Computed values

Pt3Al [I4/mcm] by r2SCAN meta-GGA -> L* 81, CIELAB a* -1, b* value -4, CIE 1976 a,b chroma 4
LaRhPdIn [P-3m1, no. 164] by r2SCAN meta-GGA -> L* 75, CIELAB a* 1, b* value 1, CIE 1976 a,b chroma 1
Ta$_6$Mo$_5$Ir [Immm, no. 71] by r2SCAN meta-GGA -> L* 80, CIELAB a* 0.00, b* value 4, CIE 1976 a,b chroma 4
NiAuSn$_6$ [R-3, no. 148] by r2SCAN meta-GGA -> L* 91, CIELAB a* 1, b* value 0.00, CIE 1976 a,b chroma 2
Sr2InGe [Amm2] by r2SCAN meta-GGA -> L* 72, CIELAB a* 1, b* value -2, CIE 1976 a,b chroma 2
Y$_2$RhGa$_6$ [P-3m1, no. 164] by r2SCAN meta-GGA -> L* 79, CIELAB a* 1, b* value 0.00, CIE 1976 a,b chroma 1
ZrNiRhZn [I-4m2, no. 119] by r2SCAN meta-GGA -> L* 76, CIELAB a* 3, b* value -3, CIE 1976 a,b chroma 4
SrLaMg2Ru [P4/mmm] by r2SCAN meta-GGA -> L* 70, CIELAB a* -1, b* value -2, CIE 1976 a,b chroma 3
HfRhPt$_4$ [C2/m, no. 12] by r2SCAN meta-GGA -> L* 82, CIELAB a* 3, b* value 5, CIE 1976 a,b chroma 6
V$_3$NiIr$_2$ [Cmmm, no. 65] by r2SCAN meta-GGA -> L* 84, CIELAB a* -1, b* value 0.00, CIE 1976 a,b chroma 1
Zr4RhCd [P4/mmm] by r2SCAN meta-GGA -> L* 81, CIELAB a* -1, b* value 2, CIE 1976 a,b chroma 2
Ca$_3$Pt$_2$ [P-3m1, no. 164] by r2SCAN meta-GGA -> L* 68, CIELAB a* 0.00, b* value 1, CIE 1976 a,b chroma 1
Ba$_3$InO [Pm-3m, no. 221] by r2SCAN+rVV10 -> L* 67, CIELAB a* 1, b* value 2, CIE 1976 a,b chroma 2
ScPd$_2$Ga [P6$_3$/mmc, no. 194] by r2SCAN meta-GGA -> L* 68, CIELAB a* 7, b* value -10, CIE 1976 a,b chroma 12
Sc$_4$RhPt$_5$ [C2/m, no. 12] by r2SCAN meta-GGA -> L* 77, CIELAB a* 0.00, b* value 7, CIE 1976 a,b chroma 7
AgNiS$_2$ [R-3m, no. 166] by r2SCAN meta-GGA -> L* 68, CIELAB a* -3, b* value -5, CIE 1976 a,b chroma 6
ZrPd2Au [Pmmn] by r2SCAN meta-GGA -> L* 76, CIELAB a* 0.00, b* value -1, CIE 1976 a,b chroma 1
Ni$_8$AlAs$_2$ [Immm, no. 71] by r2SCAN meta-GGA -> L* 80, CIELAB a* -1, b* value 10, CIE 1976 a,b chroma 10
Sr$_3$Pt$_2$Au [Cmmm, no. 65] by r2SCAN meta-GGA -> L* 77, CIELAB a* 2, b* value 1, CIE 1976 a,b chroma 3
EuAuCd [Pnma, no. 62] by r2SCAN meta-GGA -> L* 80, CIELAB a* 0.00, b* value 4, CIE 1976 a,b chroma 4
ZrNb4 [C2/m] by r2SCAN meta-GGA -> L* 78, CIELAB a* 3, b* value 0.00, CIE 1976 a,b chroma 3
Li$_4$Tl$_3$Sn [I4/mmm, no. 139] by r2SCAN meta-GGA -> L* 96, CIELAB a* 0.00, b* value 1, CIE 1976 a,b chroma 1
PdAu [Pmma, no. 51] by r2SCAN meta-GGA -> L* 79, CIELAB a* 2, b* value 4, CIE 1976 a,b chroma 4
Sc$_2$MgHf [P4/mmm, no. 123] by r2SCAN meta-GGA -> L* 81, CIELAB a* -2, b* value 10, CIE 1976 a,b chroma 10